First-principles data

formula  case  method  remark  result
Mg solute at the (202̄1)[12̄10] symmetrical tilt grain boundary in hcp Ru  one solute atom per 0.72 nm²  r2SCAN  this method missed its lab check  impurity segregation energy from substitutional solution in bulk ruthenium, energetically most favourable site (negative if bound) -0.99 eV
F at the Ru(0001)/O-terminated α-quartz SiO₂(0001) coincidence interface  most stable interstitial site, one solute atom per 0.82 nm², matched at 13:4 surface cells, rotated by 13.9°, SiO2 strained by -0.9% and -0.9%  r2SCAN  not checked against measurements; an idealized interface, with no sites tried inside the SiO2; may depend strongly on the coverage; an atom of the other material was displaced  energy of the segregated solute minus that of the solute on a substitutional site in bulk Ru -4.88 eV